Simulation summary

* amorphous 3:2:1 indium-gallium-zinc oxide, In atom (bonded to 6 O; 3.75 Å from the defect) at an O vacancy holding two H (charge +2; as one H on metal and a hydroxyl; the missing O was bonded to 2 In and 2 Ga; nearest metals Ga at 1.7 Å, In at 2.3 Å, In at 2.4 Å, Ga at 2.6 Å and In at 3.5 Å): HSE06 on r2SCAN geometries (remark: such values missed their lab check, which had only other elements; a learned potential made the glass; the sign means little, as η is near 1) QCC C_Q for In-115 241 MHz
* amorphous In-Zn oxide (In:Zn = 5:1), In atom (bonded to 6 O; 3.35 Å from the defect) at an O vacancy holding two H (charge 0; as two H on metals; the missing O was bonded to 3 In; nearest metals In at 2.0 Å, In at 2.3 Å, In at 2.5 Å, Zn at 2.9 Å and In at 3.4 Å): HSE06 on r2SCAN geometries (remark: such values missed their lab check, which had only other elements; a learned potential made the glass) QCC C_Q for In-115 -169 MHz